Crystal; Space group; Theory; Cell volume per atom [Å³/atom]
K2CrO2; P-3m1; MACE-MPA-0 (machine-learned potential); 21